DFT results

formula	system	method	remark	⟨ICOHP⟩ of intact W–W back bonds, before modification, surface W sites taking up 3 added O [eV]	mean ICOHP of the intact W–W back bonds after modification, for surface W bonded to 3 added O [eV]
initially bare W(110), after adsorbing 14.2 O per nm²	0.85 nm² cell	r2SCAN+rVV10	from a provisional projection	-2.60	-2.09